Simulation summary

## bixbyite indium oxide, F–vacancy complex ($\mathrm{F_{O}}$–$\mathrm{v_{In}}$), charge -1, spin 1/2, on the In site with 6 O at a mean 2.19 Å, about C1 symmetry, nucleus: In with 6 O at 2.05 to 2.28 Å, 2.28 Å from the atom with the most spin
DD-PBE0 on HSE06 geometries results
remark: this charge is never the stable one; the sign means little, as η is near 1
quadrupolar coupling constant C$_Q$ of ¹¹⁵In: -202 MHz

## InGaZnO4 (P2/m), Al on Ga's site next to interstitial O, Ga and Zn ordered in rows, charge +1, spin 1/2, about Cs symmetry, nucleus: In with 6 O at 2.16 to 2.24 Å, 4.62 Å from the atom with the most spin
PBEsol on HSE06 geometries results
quadrupolar coupling constant C$_Q$ of ¹¹⁵In: 180 MHz
Voronoi spin population of the atom: -0.001 electrons